{"formula": "reaction acac* → CH3C(CH)O* + CH3CO* on Al-terminated NiAl(100)", "case": "acac: acetylacetonate", "xc": "rev-vdW-DF2", "remark": "the barrier may be too low, as DFT didn't follow the whole path", "C–C distance at the transition state (breaking bond) [Å]": 2.23, "rigid-slab imaginary frequency at the first-order saddle point, given as a positive number [cm-1]": 174, "Bader charge on the adsorbate in the transition state (net) [e]": -2.43, "ΔZPE‡ (forward) [eV]": 0.00}
{"formula": "monoclinic hafnia", "case": "Lu_Hf–C_O complex, charge 0, spin 1/2, on the O site with 3 Hf at a mean 2.08 Å, about C1 symmetry, nucleus: Hf with 7 O at 2.05 to 2.22 Å, 3.07 Å from the atom with the most spin", "xc": "PBEsol on HSE06 geometries", "remark": "the isotropic part lacks core polarization", "isotropic component of the ¹⁷⁷Hf hyperfine tensor [MHz]": 14.0, "¹⁷⁷Hf anisotropic hyperfine parameter b (A∥ = a + 2b) [MHz]": 0.97}
{"formula": "reaction 5 Ti(N(CH3)2)2Cl2(g) + 22 SiHCl3(g) → Ti5Si3(s) + 19 SiCl4(g) + 10 CH3NCH2(g) + 16 H2(g)", "xc": "RPBE//rev-vdW-DF2", "remark": "this method missed its lab check, putting depositions too far uphill", "electronic contribution to the reaction energy [eV]": 16.80, "ΔG at 200 °C with each gas at 1 bar [eV]": 5.57, "ΔG at 300 °C with each gas at 1 bar [eV]": 3.70, "ΔG at 400 °C with each gas at 1 bar [eV]": 1.80}
{"formula": "single NH3 molecule on free-standing monolayer hexagonal BN with a four-ring, pyrene-like nanopore of 16 missing atoms, rimmed by 10 atoms each with one H", "case": "the relaxed defect's two sides differ, and one is called the upper", "xc": "r2SCAN+rVV10", "remark": "r2SCAN+rVV10 missed its lab check on the few such cases measured", "adsorption energy (in its physisorption well on the way out below, negative if bound) [eV]": -0.330, "adsorption energy (in its physisorption well on the upper side on the way in, negative if bound) [eV]": -0.320, "barrier to pass through the sheet from its deepest physisorption well [eV]": 0.031}
{"formula": "shorted capacitor of wurtzite Al0.67Sc0.33N (0001) on Pt(111) and under Au(111)", "case": "8 cation planes thick, ordered alloy with zigzag chains of the rarer cation, fcc Pt and fcc Au strained to fit the film, abrupt single-domain model, polarized away from the top interface, planes counted from the interface that the polarization points away from", "xc": "r2SCAN+rVV10", "remark": "not checked against measurements", "layer-averaged cation Bader charge (cation layer 7) [e]": 2.24, "layer-averaged cation Bader charge (cation layer 8) [e]": 2.20}
{"formula": "cubic yttria", "sg": "Ia-3, No. 206", "case": "point defect N_O, net spin 1 μB at charge 0 and 0 μB at charge -1", "xc": "HSE06", "ΔQ (0/-1) [amu^½ Å]": 2.19, "largest single-atom relaxation between charge states 0 and -1 [Å]": 0.12}
{"formula": "the reaction Co(Me-amd)2(g) + 3/2 chd(g) → Co(s) + 13/2 C2H4(g) + 4 HCN(g)", "case": "Me-amd: N,N'-dimethylacetamidinate, chd: 1,3-cyclohexadiene", "xc": "ωB97M(2) with measured sublimation enthalpies", "remark": "the same calculation in ωB97M-V missed its lab check", "reaction enthalpy ΔH at T = 298 K [eV]": 6.15}
{"formula": "the fifth intermediate in the aqueous oxidation of the Cd-Te bond of Cd(OH)(H2O)2-TeH (a cluster model of CdTe) by H2O2", "case": "3 further explicit waters, etchant at 1 mol/L, multistep oxidation; at this point: with the bond whole and a new group other than water on the metal after the oxidant has split", "xc": "ωB97M-V/SMD//B3LYP-D4", "WBI of the Cd–Te bond to the leaving group": 0.32, "IAO partial charge of the central Cd [e]": 1.46, "leaving-tellurium IAO charge [e]": 0.63}